- cubic Sc2O3 [Ia-3], iron dopant on a scandium site (Fe_Sc), at the 8a Wyckoff position with 6 O nearest neighbours, average distance 2.12 Å: r2SCAN with HSE06 band edges (remark: not converged with the cell's size; less sure for a partly filled d or f shell; a charge may not be stable; the host's gap may be too narrow; this method missed its lab check) (-1/-2) CTL above the VBM 5.59 eV, (-1/-2) CTL below the CBM 0.10 eV